r²SCAN predicts that cubic TlRa<sub>2</sub>TaO<sub>6</sub> (Fm-3m, cubic) has a formation energy of -2.61 eV atom⁻¹.

r²SCAN gives tetragonal Ca<sub>2</sub>Cu (I4/mmm, tetragonal) a formation energy of -0.01 eV atom⁻¹.